DFT results

Crystal & Space group & System & Functional & Cell length a [Å] & c-axis length [Å] & Theoretical density [g/cm³] & Nearest-neighbor distance averaged over all atoms [Å] \\
\hline
Bi$_{2}$Sb$_{2}$S$_{3}$Se$_{3}$ & R3m, #160 & at p = 1 GPa & PBE+D3(BJ) & 3.996 & 54.76 & 6.543 & 2.777 \\